Q: What does r2SCAN+rVV10 give for Pb3SeS2 [C2/c]?
A: The energy spacing of the two uppermost valence bands is 0.47 eV.

Task: estimate the DFT-r2SCAN result for CaMg2Se3 [Immm].
Answer: energy spacing of the two uppermost valence bands 0.02 eV